Calculated properties

crystal & space group & case & functional & remark & result \\
\hline
beta-SiC & - & C vacancy paired with a N-on-C substitution, in its lowest form at each charge & HSE06 & not checked against measurements & relaxation volume of the defect with charge +1, electron chemical potential at the VBM -5.2 Å³; Ω_rel for q = +1 with EF at the conduction-band minimum -5.6 Å³; lowest (most negative or least positive) strain derivative of the formation energy among defect orientations, (001) biaxial tension, charge state +1, Fermi level at the valence band maximum -26 meV/%; upper bound over defect orientations of the formation energy change per unit tensile biaxial strain in the (001) plane, charge +1, Fermi level at VBM 353 meV/%; rate of change of the formation energy with uniaxial-stress tensile strain along [110], q = +1, Fermi energy at the valence band edge, lowest value over orientations -33 meV/%; upper limit over orientations of the formation energy vs. tensile strain slope, uniaxial stress along [110], charge +1, Fermi energy at the valence band edge 195 meV/% \\
L12 ScAl3 & - & Sb-on-Sc substitution & r2SCAN & not checked against measurements & defect relaxation volume 10.3 Å³; dE_f/dε for biaxial strain in the (001) plane, tension positive -96 meV/%; strain derivative of the defect formation energy under uniaxial tension along [100] -40 meV/% \\
c-Si & - & C in an interstitial position paired with a Sn substitutional, in its lowest form at each charge & r2SCAN & - & V_rel (q = 0) 19.4 Å³; lowest (most negative or least positive) strain derivative of the formation energy among defect orientations, (001) biaxial tension, q = 0 -237 meV/%; max. slope of formation energy vs. (001) biaxial tensile strain across orientational variants of the defect, charge 0 30 meV/%; minimum ∂E_form/∂ε over orientations, uniaxial tension along [110] with lateral relaxation, charge state 0 -147 meV/%; dE_f/dε for uniaxial stress ∥ [110] (ε > 0 in tension, q = 0, max. over orientations) 67 meV/% \\
ZnGaInO4 & P2/m & N-on-O substitution paired with a N-on-O substitution, with its cations ordered, in its lowest form at each charge & HSE06 & the spin is unsure; not checked against measurements & relaxation volume of the defect with charge +2, electron chemical potential at the VBM 13.4 Å³; Ω_rel for q = +2 with EF at the conduction-band minimum 20.8 Å³ \\
low quartz (SiO2) & - & Zn-on-Si substitution, in its lowest form at each charge & HSE06 & depends on the cell's size; not checked against measurements & V_rel (q = 0) 28.7 Å³; slope of the defect formation energy versus biaxial strain in the (001) plane (tensile positive) for charge state 0 -154 meV/%; minimum ∂E_form/∂ε over orientations, uniaxial tension along [100] with lateral relaxation, charge state 0 -119 meV/%; dE_f/dε for uniaxial stress ∥ [100] (ε > 0 in tension, q = 0, max. over orientations) -15 meV/% \\
diamond-cubic Ge & - & Ga substitutional, in its lowest form at each charge & DD-r²SCAN & - & relaxation volume of the defect with charge -1, electron chemical potential at the VBM 0.6 Å³; Ω_rel for q = -1 with EF at the conduction-band minimum -7.1 Å³; slope of defect formation energy vs. (001) biaxial tensile strain, charge state -1, Fermi level at VBM -4 meV/%; slope of defect formation energy vs. tensile strain, uniaxial stress along [110], charge -1, Fermi level at the valence band edge -2 meV/% \\
Mo & Im-3m & Pt on Mo's site next to a vacancy of Mo, in the lowest form on its migration path & RPBE & a rival form or path lies close; the same calculation in PBEsol missed its lab check & defect relaxation volume -6.5 Å³ \\
zinc blende AlAs & - & H in an interstitial position paired with an O-on-As substitution, in its lowest form at each charge & DD-r²SCAN & not checked against measurements & relaxation volume of the defect with charge +2, electron chemical potential at the VBM 3.3 Å³; Ω_rel for q = +2 with EF at the conduction-band minimum -2.6 Å³; lowest (most negative or least positive) strain derivative of the formation energy among defect orientations, (001) biaxial tension, charge state +2, Fermi level at the valence band maximum -53 meV/%; upper bound over defect orientations of the formation energy change per unit tensile biaxial strain in the (001) plane, charge +2, Fermi level at VBM 56 meV/%; rate of change of the formation energy with uniaxial-stress tensile strain along [110], q = +2, Fermi energy at the valence band edge, lowest value over orientations -27 meV/%; upper limit over orientations of the formation energy vs. tensile strain slope, uniaxial stress along [110], charge +2, Fermi energy at the valence band edge 72 meV/% \\
diamond (C) & - & Mg substitutional paired with an As substitutional, in its lowest form at each charge & r2SCAN & - & V_rel (q = 0) 19.0 Å³; slope of the defect formation energy versus biaxial strain in the (001) plane (tensile positive) for charge state 0 -953 meV/%; minimum ∂E_form/∂ε over orientations, uniaxial tension along [110] with lateral relaxation, charge state 0 -616 meV/%; dE_f/dε for uniaxial stress ∥ [110] (ε > 0 in tension, q = 0, max. over orientations) -324 meV/% \\
rutile GeO2 & - & O vacancy paired with an As-on-Ge substitution, in its lowest form at each charge & HSE06 & not checked against measurements & relaxation volume of the defect with charge +1, electron chemical potential at the VBM 4.1 Å³; Ω_rel for q = +1 with EF at the conduction-band minimum 12.6 Å³; slope of defect formation energy vs. (001) biaxial tensile strain, charge state +1, Fermi level at VBM -119 meV/%; slope of defect formation energy vs. tensile strain, uniaxial stress along [100], charge +1, Fermi level at the valence band edge -33 meV/% \\
Cu3Al & Pmmn & Cu vacancy, site of multiplicity 2 and symmetry mm2, with the a axis shorter than b & r2SCAN & - & point-defect relaxation volume from a 128-site supercell calculation -3.4 Å³ \\
Cu & Fm-3m & monovacancy, in the lowest form on its migration path & RPBE & the same calculation in PBEsol missed its lab check & defect relaxation volume -3.9 Å³ \\
m-HfO2 & - & O self-interstitial paired with H in an interstitial position, in its lowest form at each charge & HSE06 & not checked against measurements & relaxation volume of the defect with charge -1, electron chemical potential at the VBM 4.6 Å³; Ω_rel for q = -1 with EF at the conduction-band minimum 4.6 Å³; slope of defect formation energy vs. (001) biaxial tensile strain, charge state -1, Fermi level at VBM -30 meV/%; slope of defect formation energy vs. tensile strain, uniaxial stress along [100], charge -1, Fermi level at the valence band edge -4 meV/% \\
Al & Fm-3m & La on Al's site & r2SCAN & - & point-defect relaxation volume from a 216-site supercell calculation 29.0 Å³; nearest defect atom–Al distance 3.00 Å \\
bromellite (BeO) & - & H in an interstitial position, in its lowest form at each charge & DD-r²SCAN & not checked against measurements & relaxation volume of the defect with charge +1, electron chemical potential at the VBM 4.4 Å³; Ω_rel for q = +1 with EF at the conduction-band minimum 12.6 Å³; slope of defect formation energy vs. (001) biaxial tensile strain, charge state +1, Fermi level at VBM -22 meV/%; slope of defect formation energy vs. tensile strain, uniaxial stress along [100], charge +1, Fermi level at the valence band edge -8 meV/% \\
w-AlN & - & S in an interstitial position, in the lowest form on its migration path & r2SCAN & not checked against measurements & V_rel (q = 0) 19.0 Å³ \\
HfSiO4 & I4_1/amd & Si vacancy paired with a F-on-O substitution, in its lowest form at each charge & DD-r²SCAN & not checked against measurements & relaxation volume of the defect with charge -3, electron chemical potential at the VBM 9.2 Å³; Ω_rel for q = -3 with EF at the conduction-band minimum -2.5 Å³; slope of defect formation energy vs. (001) biaxial tensile strain, charge state -3, Fermi level at VBM -125 meV/%; rate of change of the formation energy with uniaxial-stress tensile strain along [100], q = -3, Fermi energy at the valence band edge, lowest value over orientations -71 meV/%; upper limit over orientations of the formation energy vs. tensile strain slope, uniaxial stress along [100], charge -3, Fermi energy at the valence band edge -47 meV/% \\
ZrHfO4 & Pc & Ta-on-Hf substitution, an ordered alloy, in its lowest form at each charge & HSE06 & not checked against measurements & relaxation volume of the defect with charge +1, electron chemical potential at the VBM -3.4 Å³; Ω_rel for q = +1 with EF at the conduction-band minimum -1.6 Å³; slope of defect formation energy vs. (001) biaxial tensile strain, charge state +1, Fermi level at VBM 55 meV/%; slope of defect formation energy vs. tensile strain, uniaxial stress along [100], charge +1, Fermi level at the valence band edge -12 meV/% \\
A-La2O3 & - & P in an interstitial position, in the lowest form on its migration path & PBEsol & not checked against measurements & relaxation volume of the defect with charge -1, electron chemical potential at the VBM 28.0 Å³; Ω_rel for q = -1 with EF at the conduction-band minimum 27.6 Å³ \\
Mo2C & Pbcn & interstitial H, most stable site, H next to 6 Mo and 2 C & r2SCAN & rough, from a coarse k-mesh & defect relaxation volume 1.7 Å³ \\
cubic Sc2O3 & - & O vacancy paired with a F-on-O substitution, in its lowest form at each charge & r2SCAN & not checked against measurements & relaxation volume of the defect with charge +1, electron chemical potential at the VBM 1.3 Å³; Ω_rel for q = +1 with EF at the conduction-band minimum 2.6 Å³; lowest (most negative or least positive) strain derivative of the formation energy among defect orientations, (001) biaxial tension, charge state +1, Fermi level at the valence band maximum -28 meV/%; upper bound over defect orientations of the formation energy change per unit tensile biaxial strain in the (001) plane, charge +1, Fermi level at VBM 3 meV/%; rate of change of the formation energy with uniaxial-stress tensile strain along [110], q = +1, Fermi energy at the valence band edge, lowest value over orientations -21 meV/%; upper limit over orientations of the formation energy vs. tensile strain slope, uniaxial stress along [110], charge +1, Fermi energy at the valence band edge 5 meV/% \\
theta-Al2Cu & - & Li-on-Cu substitution & r2SCAN & not checked against measurements & defect relaxation volume 1.7 Å³; dE_f/dε for biaxial strain in the (001) plane, tension positive -30 meV/%; strain derivative of the defect formation energy under uniaxial tension along [100] -9 meV/% \\
NiSi & Pnma & Co-on-Si substitution & r2SCAN & - & point-defect relaxation volume from a 192-site supercell calculation -0.4 Å³; nearest defect atom–Ni distance 2.39 Å; displacement of the Co defect atom from its site center 0.17 Å; net atomic charge of the Co defect atom from Bader analysis 0.27 e; local magnetic moment of the Co defect atom, positive when parallel to the cell's total moment 1.87 μB \\
monoclinic ZrO2 & P21/c & W on Zr's site, in its lowest form at each charge & DD-r²SCAN & not checked against measurements & relaxation volume of the defect with charge +1, electron chemical potential at the VBM -5.6 Å³; Ω_rel for q = +1 with EF at the conduction-band minimum -5.3 Å³ \\